Calculated properties

At the r2SCAN+rVV10 level, Hg2TcF5 (C2/m) shows a theoretical band gap of 0.00 eV. At the r²SCAN level, AsCrNi₅ (P4/mmm, #123) shows a theoretical band gap of 0.00 eV. At the r2SCAN+U+rVV10 level, Cs2RbCr2Cl7 (I4/mmm) shows a theoretical band gap of 0.00 eV. At the r²SCAN level, Cu₂PtSe₄ (Imma, #74) shows a theoretical band gap of 0.00 eV.